Calculated properties

TASK on r²SCAN geometries predicts that Nb-doped MgZnO2 (Pmc2₁), 6.25% Nb_Zn, 1.3×10²¹ cm⁻³ (ordered alloy, neutral dopants in a periodic supercell, undoped r2SCAN lattice parameters, without SOC) (remark: not checked against measurements) has a Nb share of the CB edge of 2.2 % and a minority-spin CBM minus majority-spin CBM of 0.100 eV.